Calculated properties

formula  space group  case  method  result
tungsten molybdenum oxide WMoO6  Pmn21  -  rev-vdW-DF2  electron effective mass m* 0.77 mₑ
HfSSe  -  I substituting for S in a sheet, 8.33% I  DFT-PBEsol  thickness between the outermost atoms 3.564 Å; average nearest-neighbor distance at the 3-coordinate dopant site 2.999 Å; areal strain based on area per atom 0.121 %
HfAsI  P3m1  under -1% of biaxial strain in the (0001) plane (on the ordered crystal's own axes)  PBE+D3(BJ)  lattice parameter a 3.816 Å; unit cell dimension c 6.379 Å
barium platinum antimonide BaPtSb  P-6m2  (11-20) face, 9.1 Å thick film  DFT-PBEsol  specific surface energy 0.80 J/m2